Computed values

Formula  Symmetry  System  Method  Remark  Result  experimental value
trigonal AlInCu₂O₄(101̄0) surface  P3̄m1, No. 164  13.3 Å film  PBEsol  -  theoretical band gap 0.41 eV  -
chalcopyrite AlCuSe₂  -  tellurium replacing selenium (TeSe), 1 in 16  PBE  doubtful: it includes the strain energy of another functional's geometry  substitution energy 0.76 eV  -
orthorhombic Zn₅SSe₃Te  Imm2, No. 44  neutral vacant zinc site (VZn) (site 2 of 5), 30-atom cell  HSE06@PBE  -  theoretical widest gap near the Fermi level 1.346 eV; theoretical gap between filled and empty levels 1.346 eV  -
MnZn3  P63/mmc  (0001) surface, 6.5 Å film  vdW-DF  -  theoretical band gap 0.00 eV  -
Ge3Si  P3m1  neutral Li interstitial, 36-atom cell  r2SCAN  -  largest shift of a host atom 0.062 Å  -
defect chalcopyrite Ga₂CdSe₄  -  neutral vacant gallium site (VGa) (site 1 of 2), 35-atom cell  r2SCAN  -  mean outward shift of the defect site's first shell of neighbours -0.507 Å; largest shift of a host atom 0.780 Å  -
rhombohedral AlGaSb₂  R3m, No. 160  -  PET-MAD-S 1.6 (machine-learned potential)  -  volume 29.2 Å³/atom  -
Al  Fm-3m  -  r2SCAN  -  density of states within about 0.4 eV of the Fermi level 0.380 states/eV per atom  -
Mg2Cd2SeTe3  C2  -  MACE-MPA-0 (machine-learned potential)  -  shear modulus (Hill average) 12.90 GPa; Young's modulus (Hill average) 34.47 GPa; Poisson's ratio (Hill average) 0.336  -
PbCl2-type BaCl₂  -  -  PET-MAD-S 1.6 (machine-learned potential)  -  energy of formation -2.97 eV/atom  formation enthalpy -858.6 kJ/mol
AgAlTe2  R-3m  (11-20) surface, 4.1 Å film  PBE  -  ionization energy 5.57 eV  -
B2 AlSc  Pm3̄m, No. 221  gold replacing aluminum (AuAl), 1 in 16  r2SCAN+SOC  -  density of states within about 0.4 eV of the Fermi level 0.513 states/eV per atom  -
monoclinic PtSSe  P2₁/m, No. 11  -  r2SCAN+D3(BJ)  -  volume 19.9 Å³/atom  -
rhombohedral AlInS₃  R3̄, No. 148  mercury replacing aluminum (HgAl), 1 in 6  PBE  doubtful: the moment doesn't fit the electron count, so bands are partly filled on this k-mesh  theoretical widest gap near the Fermi level 0.564 eV; theoretical gap between filled and empty levels 0.000 eV  -
trigonal MoWSSe₃  P3m1, No. 156  neutral vacant selenium site (VSe) (site 2 of 3), 24-atom cell, from the pure elements  PBE+D3(BJ)  -  defect formation energy 3.12 eV  -
trigonal FeCrTe₂  P3̄m1, No. 164  -  AM05  -  density of states within about 0.2 eV of the Fermi level 0.500 states/eV per atom; mean Fermi velocity 3.742 10⁵ m/s; spin polarisation near the Fermi level 63.10 %; largest spin moment on one atom 3.041 μB  -
AgTlSe2  R3m  -  PBEsol  -  lattice constant a 4.335 Å; lattice constant c 20.88 Å; density 6.894 g/cm³; mean distance to the nearest neighbour 2.598 Å; shortest distance between two atoms 2.555 Å  -
BaSrTiSnO6  I-4  -  PBEsol  -  mean electronic relative permittivity 5.151; long-wavelength refractive index (mean over directions) 2.269; birefringence (extraordinary less ordinary index) 0.007  -
orthorhombic Zn₂MgO₃  Cmc2₁, No. 36  -  PBE  -  mean electron mass 0.24 m_e  -
GaNbC2  P63mc  neutral Nb interstitial, 32-atom cell, from the pure elements  PBE  -  defect formation energy 1.03 eV  -
orthorhombic MgSn₂O₃  Cmme, No. 67  two-dimensional (2D) nanosheet, 1 layer  rev-vdW-DF2  -  electron affinity 2.89 eV  -
orthorhombic Hf₂SrBaO₆  Cmmm, No. 65  -  SevenNet-0+D3(BJ) (machine-learned potential)  -  bulk modulus 168 GPa  -
tetragonal InSc₃N₄  I4/mmm, No. 139  neutral vacant scandium site (VSc) (site 1 of 2), 32-atom cell, from the pure elements  MACE-MPA-0 (machine-learned potential)  -  defect formation energy 7.55 eV  -
tetragonal Bi₂O₂Se(101) surface  I4/mmm, No. 139  11.0 Å film  PBE0@PBE  -  theoretical band gap 2.81 eV  -